HSE06, on r2SCAN's cells gives Pr$_{4}$N$_{2}$Se$_{3}$ in C2/c (remark: 4f levels left out) a HSE06 band gap pressure coefficient of -21 meV per GPa and a HSE06 band gap volume deformation potential of 1.40 eV.
HSE06, on r2SCAN+rVV10's cells predicts that Cs2CdSe2 in Ibam has a HSE06 band gap pressure coefficient of 141 meV per GPa and a HSE06 band gap volume deformation potential of -3.02 eV.
HSE06, on r2SCAN+rVV10's cells predicts that Rb$_{2}$NaLiTe$_{2}$ in P4/nmm has a HSE06 band gap pressure coefficient of 156 meV per GPa and a HSE06 band gap volume deformation potential of -3.09 eV.
HSE06, on r2SCAN's cells gives AgHgF$_{3}$ in R3c a HSE06 band gap pressure coefficient of -21 meV per GPa and a HSE06 band gap volume deformation potential of 1.19 eV.
HSE06, on r2SCAN+rVV10's cells predicts that antifluorite dirubidium selenide has a HSE06 band gap pressure coefficient of 128 meV per GPa and a HSE06 band gap volume deformation potential of -2.10 eV.
HSE06, on r2SCAN+rVV10's cells predicts that RbNaS in P4/nmm has a HSE06 band gap pressure coefficient of 160 meV per GPa and a HSE06 band gap volume deformation potential of -4.22 eV.
HSE06, on r2SCAN's cells gives SrSnS$_{3}$ in Pnma a HSE06 band gap pressure coefficient of -21 meV per GPa and a HSE06 band gap volume deformation potential of 1.16 eV.
HSE06, on r2SCAN+rVV10's cells gives Sr$_{4}$SiI$_{4}$ in P2$_{1}$/m a HSE06 band gap pressure coefficient of -194 meV per GPa and a HSE06 band gap volume deformation potential of 1.40 eV.
HSE06, on r2SCAN+rVV10's cells gives orthorhombic distrontium silicide in Pnma a HSE06 band gap pressure coefficient of -47 meV per GPa and a HSE06 band gap volume deformation potential of 1.46 eV.